r²SCAN+rVV10 predicts that Ru(EtCp)2 adsorbed on fluorinated monoclinic HfO2(001), with 7.6 bridging F per nm² (molecularly adsorbed at 0.95 per nm²) (remark: one of several forms of this termination; the surface is metastable, as it has a lower form) has a shortest C_ads–Hf_surf bond distance of 2.83 Å, a largest Δd(Ru-C) on adsorption of 0.019 Å and a largest change in C-C bond length on adsorption of 0.017 Å.